First-principles data

[DD-PBE0 on HSE06 geometries] HfO2 (Pca21), Ta on Hf's site next to Zr on Hf's site, charge -1, spin 1, about C1 symmetry, nucleus: Ta with 7 O at 2.12 to 2.30 Å, part of the defect and with the most spin (remark: transition-metal guests' couplings missed their lab check; much of the isotropic part may be the PAW potential's error; the PAW potential made test molecules' isotropic parts too large; the electron may be partly the host's own; the orbital term is left out, and may be large; the isotropic part lacks core polarization): A_iso(¹⁸¹Ta) = -505 MHz
[DD-PBE0 on HSE06 geometries] zinc-blende gallium monoarsenide, Ta incorporated on the Ga sublattice (Ta_Ga), charge 0, spin 1, about Td symmetry, nucleus: Ta with 4 As at 2.52 Å, part of the defect and with the most spin (remark: transition-metal guests' couplings missed their lab check; much of the isotropic part may be the PAW potential's error; the PAW potential made test molecules' isotropic parts too large; the orbital term is left out, and may be large; the isotropic part lacks core polarization): A_iso(¹⁸¹Ta) = -160 MHz
[HSE06] α-aluminum(III) oxide (R-3c, #167), interstitial Ta atom (Ta_i), charge +2, spin 1/2, about Ci symmetry, nucleus: Ta with 6 O at 2.08 to 2.11 Å and 2 Al at 2.33 Å, part of the defect and with the most spin (remark: transition-metal guests' couplings missed their lab check; this charge is never the stable one; much of the isotropic part may be the PAW potential's error; the PAW potential made test molecules' isotropic parts too large; the orbital term is left out, and may be large; the isotropic part lacks core polarization; in a test radical the isotropic part was over 25% off the all-electron value): A_iso(¹⁸¹Ta) = -524 MHz
[HSE06] hafnium zirconate (Pc, #7), complex formed by Ta incorporated on the Hf sublattice and N incorporated on the O sublattice (Ta_Hf–N_O), polar orthorhombic phase, Hf and Zr in alternate (001) planes, charge +1, spin 1/2, on the O site with 2 Hf and 1 Zr at a mean 2.11 Å, about C1 symmetry, nucleus: Ta with 1 N at 2.00 Å and 6 O at 2.01 to 2.17 Å, part of the defect, 2.0 Å from the atom with the most spin (remark: transition-metal guests' couplings missed their lab check; this charge is never the stable one; the PAW potential made test molecules' isotropic parts too large; the isotropic part lacks core polarization; in a test radical the isotropic part was over 25% off the all-electron value): A_iso(¹⁸¹Ta) = -83.1 MHz